Compound; Space group; Theory; Result
Al4Pd8La; I4/mmm; r2SCAN; "average volume of lanthanum atoms by Bader partitioning 19.3 Å3; average volume of palladium atoms by Bader partitioning 20.1 Å3; average volume of aluminum atoms by Bader partitioning 7.2 Å3"
CsLiSbCl6; P312; r²SCAN+rVV10; "energy above the convex hull 94 meV per atom; cohesive energy E_c 2.98 eV/atom; crystallographic density D_x 2.73 g cm⁻³; DFT+SOC formation energy -1.521 eV/atom"